Computed values

the reaction Ru(C6H6)(chd)* → Ru(chd)* + C6H6* on Ru(0001) precovered with 7.5 NH per nm² (1.59 nm² cell, chd: 1,3-cyclohexadiene) was studied in optB88-vdW//rev-vdW-DF2 (remark: the same calculation in rev-vdW-DF2 missed its lab check on clean surfaces' barriers; the path may rise further; only an estimate, as no saddle converged), where its activation energy (E$_a$) relative to the adsorbed reactant state equals 1.38 eV and its E$_{TS}$ − E(gas-phase reactant) equals 0.33 eV. wurtzite AlN with 33.3% Gd on the cation sublattice ((0001) film, 0% epitaxial strain, one Al$_{32}$Gd$_{16}$N$_{48}$ SQS supercell) was studied in r2SCAN+rVV10 (remark: not checked against measurements), where its c-axis longitudinal acoustic velocity with piezoelectric stiffening equals 6.94 km s⁻¹. Within PBEsol with spin–orbit coupling + Boltzmann transport, Ta-terminated CuAl2-type Ta2Si(110) with a flat, clean surface (cut with its top layer 0.75 Å above the next (Si) layer, primitive surface cell) (remark: the same calculation in r2SCAN missed its lab check on pure metals; a lower electronic state was found but not used) is found to have a drift-momentum loss fraction 1 − p on electron scattering (specular = 0) of 0.174, an excess resistivity × film thickness per surface, thick-film limit, mean over current directions of 7.32 μΩ cm nm, a dρ/d(1/t) per surface in the thick-film limit, J ∥ [001] of 6.17 μΩ cm nm, a dρ/d(1/t) per surface in the thick-film limit, J ∥ [1-10] of 8.47 μΩ cm nm, a diffuse fraction (1 − p) for the unrelaxed atomic positions, 0 for mirror-like reflection of 0.207 and a fully diffuse value of one surface's contribution to (ρ − ρ$_0$)d in a thick film of 42.09 μΩ cm nm. Within RPBE//rev-vdW-DF2, the reaction AlH(Me-amd)* → AlH* + Me-amd* on Al-terminated θ-CuAl2(001) (Me-amd: N,N'-dimethylacetamidinate) (remark: this method puts whole depositions too far uphill) is found to have a reaction energy E$_{rxn}$, non-interacting separate adsorbates of -0.41 eV. An In atom (bonded to 6 O; to 5 O without the defect; 3.92 Å from the defect) at interstitial H (charge -1; as H on metal; nearest metals Ga at 1.5 Å, In at 2.3 Å, In at 2.5 Å, In at 3.3 Å and Ga at 3.4 Å) in amorphous In-Ga oxide (In:Ga = 3:1) was studied in LAK on r2SCAN geometries (remark: such values missed their lab check, which had only other elements; a learned potential made the glass; usually not the lowest form at this charge; includes a lasting rearrangement of the glass), where its ¹¹⁵In C_Q equals -289 MHz. Within HSE06 hybrid DFT, a Rh interstitial in 4H-SiC (M$_{tot}$ = 2 μ_B at q = +1, M$_{tot}$ = 1 μ_B at q = 0, metastable state at q = 0) (remark: the spin is unsure; one vibration describes it poorly; such values missed their lab check) is found to have a Huang-Rhys parameter for charge state +1, from the relaxed geometry of charge state 0 of 29, an effective phonon energy ħΩ in charge state +1, along the +1/0 configuration coordinate of 26 meV, a Huang-Rhys parameter for charge state 0, from the relaxed geometry of charge state +1 of 54, an effective phonon energy ħΩ in charge state 0, along the +1/0 configuration coordinate of 22 meV and a full width at half maximum of the emission band at 0 K for hole capture at charge 0 of 0.26 eV. Within transition-state theory on CCSD(T)//PBE0-D3(BJ), the gas-phase reaction Sn(tBu)(NMe2)3 → SnH(NMe2)3 + Me2C=CH2 (remark: not checked against measurements) is found to have a log10 of the high-pressure-limit unimolecular rate constant k∞ in s⁻¹ at 200 °C of -21.0, a log10 of the high-pressure-limit unimolecular rate constant k∞ in s⁻¹ at 300 °C of -15.0 and a log10 of the high-pressure-limit unimolecular rate constant k∞ in s⁻¹ at 400 °C of -10.7. the CH₂C(O)CCHCHC adsorbate on Rh(211) was studied in rev-vdW-DF2 (remark: this method missed its lab check), where its ΔE$_{form}$ with CH$_4$, H$_2$O and H$_2$ gases as the energy reference equals 5.42 eV.